Calculated properties

crystal & symmetry & functional & tuned share of exact exchange at short range [%] & spread of the Wannier function that it's tuned on [Å²] \\
\hline
HfMgF$_{6}$ & Fm-3m & an optimally tuned hybrid (PBE-based) & 46.4 & 0.58 \\
CsH3F4 & R3c & an optimally tuned hybrid (PBE-based) & 45.1 & 2.21 \\